According to LDA, SnGe2Te2Se (P1) (remark: doubtful: it includes the strain energy of another functional's geometry) has an energy of mixing from SnGe2Te3 and SnGe2Se3 in the Cm structure of 10.55 meV/atom.

At the PBEsol level, Sn₂Ge₄TeSe₅ (No. 1) shows an energy of mixing from SnGe2Te3 and SnGe2Se3 in the Cm structure of 4.524 meV/atom.